hexagonal Al<sub>3</sub>Pt<sub>2</sub>U (space group P6/mmm, #191) was studied in rMS-RPBEl (remark: not the ground state), where its enthalpy of formation equals -0.72 eV per atom.
orthorhombic NiSiP<sub>2</sub> (space group Ima2, #46) was studied in MACE-MPA-0 (machine-learned potential), where its enthalpy of formation equals -0.28 eV per atom.
triclinic In<sub>2</sub>Ag<sub>5</sub> (space group P-1, #2) was studied in r2SCAN, where its enthalpy of formation equals -0.03 eV per atom.
hexagonal Zn<sub>3</sub>Pt<sub>2</sub>La (space group P6/mmm, #191) was studied in WC (remark: doubtful: it includes the strain energy of another functional's geometry), where its enthalpy of formation equals -0.70 eV per atom.
Within PBEsol, rhombohedral Al<sub>4</sub>Ni<sub>2</sub>PtIr (space group R-3m, #166) is found to have an enthalpy of formation of -0.80 eV per atom.
ScSiS3 (space group P-31m) was studied in rVV10, where its enthalpy of formation equals -1.35 eV per atom.
Within r2SCAN, cubic Ga<sub>4</sub>Mn<sub>8</sub>TiTa<sub>3</sub> (space group Pm-3m, #221) (remark: doubtful) is found to have an enthalpy of formation of -0.20 eV per atom.
W2NbS5Te (space group P3m1) was studied in HSE06+D3(BJ), where its enthalpy of formation equals -0.91 eV per atom.
At2HLa (space group R3m, No. 160) was studied in r2SCAN+D3(BJ), where its enthalpy of formation equals -1.54 eV per atom.
trigonal TiHf<sub>2</sub>SSe<sub>5</sub> (space group P3m1, #156) was studied in rev-vdW-DF2, where its enthalpy of formation equals -1.33 eV per atom.
Within r2SCAN, cubic In<sub>4</sub>HgPd (space group Fd-3m, #227) is found to have an enthalpy of formation of -0.25 eV per atom.
Within r2SCAN, rhombohedral AgK<sub>4</sub>RbAs<sub>2</sub> (space group R-3m, #166) is found to have an enthalpy of formation of -0.48 eV per atom.
Pb2SnZnSe4 (space group P4/mmm) was studied in r2SCAN, where its enthalpy of formation equals -0.49 eV per atom.
orthorhombic CrNb<sub>3</sub>ZrN<sub>5</sub> (space group Imm2, #44) was studied in PBEsol, where its enthalpy of formation equals -1.22 eV per atom.
Within HSE06, tetragonal La<sub>4</sub>AsTe<sub>7</sub> (space group P-4m2, #115) is found to have an enthalpy of formation of -1.57 eV per atom.
Within r2SCAN, La4SbSiTe2 (space group Imma, No. 74) is found to have an enthalpy of formation of -1.53 eV per atom.